According to r2SCAN+rVV10, K₂CN₂ (dipotassium cyanamide) (C2/m) has a magnetic moment of 0.00 μ_B/atom.

According to r2SCAN+rVV10, CsBeAlTe3 (C2/c) has a magnetic moment of 0.00 μ_B/atom.

At the hybrid DFT (HSE06) level, Mg₂Au₃SbO₆ (C2/m) shows a theoretical direct band gap of 1.70 eV, a theoretical band-gap energy (incl. SOC) of 1.44 eV, a density ρ of 9.13 g/cm^3 and an energy above the convex hull of competing phases of -2 meV/atom.

According to DFT (r2SCAN), CaMgAl₂Si₂N₆(110) surface (Pc) (remark: may be polar) has a surface energy σ of 1.98 J/m².

At the DFT (r2SCAN) level, Ta₃Au₄ (I4/mmm) shows an elastic shear modulus of 67 GPa and an E of 181 GPa.

At the hybrid DFT (HSE06) level, YAl3N4 (Pmc21) shows a theoretical band-gap energy of 3.79 eV.

At the hybrid DFT (HSE06) level, YMoN₃ (C2/c) shows a theoretical direct band gap of 3.20 eV.

At the r2SCAN+U level, CdAlO₂(0001) surface (R3̄m) shows a work function Φ of 4.82 eV.

According to r2SCAN+rVV10, Sr₁₆Te₁₅ (Im3̄m) (nonmagnetic calculation) has an E_f of -1.95 eV atom⁻¹.

At the DFT (r2SCAN) level, CaCu₂SiS₄(001) surface (I4̄2m) (remark: on (001), next to Cu and S) shows a H₂ dissociation barrier starting from the gas-phase molecule at the r2SCAN level of 1.4 eV, a transition-state energy ETS for dissociative adsorption of H₂ (r²SCAN) of 1.40 eV and a final-state energy for H₂ dissociation onto adjacent sites (r2SCAN) of 1.25 eV.

According to r2SCAN+rVV10, the (100) surface of CuHgAlTe3 (C222) has a surface energy σ of 0.33 J/m².

At the vdW-DF3-opt2 level, TaNbS (P4/nmm) shows a magnetic moment of 0.00 μ_B/atom.

According to DFT (r2SCAN), Ti₂ReNi₂Ga (P3̄m1) has an E_f of -0.51 eV atom⁻¹.

According to DFT (r2SCAN), Sr₃Bi₂Al₂O₃ (R32) has an elastic shear modulus of 30 GPa and an E of 75 GPa.

According to r2SCAN+U+rVV10, V₂OF₈ (C2/c) has a sliding energy barrier of 1.47 meV/Å^2.

At the DFT (r2SCAN) level, HgGa₂O₄ (Fd3̄m) shows a magnetic moment of 0.00 μ_B/atom.